First-principles data

compound & system & method & remark & quadrupole coupling C_Q of ¹⁷O [MHz] & field-gradient asymmetry η \\
\hline
amorphous InGaZnO4 of low density (5.24 g/cm³) & O atom (of a hydroxyl; neighbours Ga at 1.88 Å (which has 4 O), Zn at 1.93 Å (4 O); H at 1.005 Å; 1.0 Å from the defect) at interstitial H (charge +1; as a hydroxyl; nearest metals Ga at 2.5 Å, Zn at 2.5 Å, Zn at 2.9 Å, In at 3.1 Å and In at 3.4 Å) & r²SCAN & such values missed their lab check; a learned potential made the glass & 6.98 & 0.41 \\